First-principles data

* ZnNiRuSc (F4̄3m, No. 216): DFT-PBEsol volume 13.9 A^3/atom
* SrAgBiSe3 (P21/m), (010) surface, 8.4 Å film: DFT-r2SCAN EA 3.78 eV
* KC₂N₂I (C2/m, No. 12): B3LYP calculated largest Eg near the Fermi energy 6.053 eV, calculated ε(lowest unoccupied) − ε(highest occupied) 6.053 eV
* InZnPt₂Sr (I4̄m2, No. 119), Pt_In⁰, 25-atom cell: r2SCAN+SOC average DOS within approximately ±0.4 eV of the Fermi level 0.421 states/eV per atom
* SnRuSc₂ (P4/mmm, No. 123), (110) facet, 6.8 Å film: DFT-HSE06 (remark: doubtful) average DOS within approximately ±0.2 eV of the Fermi level 0.501 states/eV per atom
* CdPb₂STe₂ (P3̄m1, No. 164): r2SCAN+rVV10 hole effective mass mh* harmonically averaged over directions 0.513 m₀
* YB2C2 (I4/mcm), Sr substituting for Y, 1 in 8: WC (remark: doubtful: it includes the strain energy of another functional's geometry) substitution energy E_sub 1.10 eV
* TaAgO₃ (P4/mbm, No. 127), (101) facet, 9.6 Å film: DFT-HSE06 IP 7.13 eV
* NiIrY₂ (Fm3̄m, No. 225), Va_Ni⁰, 32-atom cell, from the pure elements: DFT-r2SCAN formation energy E_f 0.04 eV
* D022 Pd₃Nb (I4/mmm, No. 139), Zn_Nb, 1 in 9: DFT-HSE06 average DOS within approximately ±0.4 eV of the Fermi level 0.343 states/eV per atom
* Nb₁₂TaSb₃ (Pmmm, No. 47): HSE03 (remark: doubtful: the average over energy may be far from the value at the Fermi level itself, and can even change the other way) average DOS within approximately ±0.4 eV of the Fermi level 0.606 states/eV per atom
* Ba2YB2O6Cl (P21/m), Sr substituting for Y, 1 in 4: DFT-PBEsol substitution energy E_sub 4.18 eV